Calculations on Pd on Ga's site in wurtzite GaN in P63mc (charge 0, spin 3/2, about C3v symmetry, nucleus: Ga with 4 N at 1.93 to 1.95 Å, 3.2 Å from the atom with the most spin, mean of 3 alike) with HSE06 (remark: the isotropic part lacks core polarization) yield a principal ⁶⁹Ga hyperfine value (smallest in size) of -6.31 MHz, a principal ⁶⁹Ga hyperfine value (middle in size) of -7.97 MHz and a principal ⁶⁹Ga hyperfine value (largest in size) of -9.29 MHz.

With HSE06, we obtain for Sn at the Ga position complexed with the O self-interstitial in monoclinic Ga<sub>2</sub>O<sub>3</sub> (charge 0, spin 1/2, on the Ga site with 6 O at a mean 2.00 Å, about C1 symmetry, nucleus: Ga with 5 O at 1.86 to 2.01 Å, 2.01 Å from the atom with the most spin) (remark: this charge is never the stable one; the isotropic part lacks core polarization) a principal ⁶⁹Ga hyperfine value (smallest in size) of -79.9 MHz, a principal ⁶⁹Ga hyperfine value (middle in size) of -80.7 MHz and a principal ⁶⁹Ga hyperfine value (largest in size) of -85.7 MHz.

Calculations on a P-on-Ga antisite defect in cubic GaP (charge +1, spin 1/2, about C3v symmetry, nucleus: Ga with 4 P at 2.34 to 2.39 Å, 6.14 Å from the atom with the most spin, mean of 3 alike) with HSE06 (remark: the isotropic part lacks core polarization) yield a principal ⁶⁹Ga hyperfine value (smallest in size) of 43.4 MHz, a principal ⁶⁹Ga hyperfine value (middle in size) of 44.7 MHz and a principal ⁶⁹Ga hyperfine value (largest in size) of 51.7 MHz.

Calculations on Co at the Ga position in zinc-blende GaAs in F-43m, No. 216 (charge -1, spin 3/2, about Td symmetry, nucleus: Ga with 4 As at 2.45 to 2.46 Å, 6.92 Å from the atom with the most spin, mean of 12 alike) with HSE06 (remark: the isotropic part lacks core polarization) yield a principal ⁶⁹Ga hyperfine value (smallest in size) of 0.91 MHz, a principal ⁶⁹Ga hyperfine value (middle in size) of 0.93 MHz and a principal ⁶⁹Ga hyperfine value (largest in size) of 1.12 MHz.